Calculated properties

PBE0-D3(BJ)//ωB97X-D3(BJ) predicts that the reactant complex of the gas-phase protolysis Ru(acac)3 + HCl → Ru(acac)2Cl + Hacac (doublet; Hacac: acetylacetone (enol), acac: acetylacetonate) (remark: not checked against measurements) has an enthalpy at 298 K relative to the separated reactants of -37.7 kJ/mol.
PBE0-D3(BJ)//ωB97X-D3(BJ) gives the product complex (PC) for the silylation ZrF4(g) + Si2Cl6(g) → Zr(SiCl3)F3(g) + SiCl3F(g) (singlet) (remark: not checked against measurements) an enthalpy at 298 K relative to the separated reactants of 48.3 kJ/mol.
ωB97M-V//ωB97X-D3(BJ) gives the reactant complex (RC) for the abstraction TiF4(g) + GeH3(g) → TiF3(g) + GeH3F(g) (doublet) (remark: not checked against measurements) an enthalpy at 298 K relative to the separated reactants of -1.4 kJ/mol.
r²SCAN-D4//ωB97X-D3(BJ) predicts that the reactant adduct in the vapor-phase protolysis step MoO2Br2 + CH3CH2OH → MoO2(CH3CH2O)Br + HBr (singlet) (remark: not checked against measurements) has an enthalpy at 298 K relative to the separated reactants of -43.5 kJ/mol.